{"compound": "SrZn₂N₂", "space_group": "P-3m1", "method": "PBEsol", "average volume per atom [Å³/atom]": 13}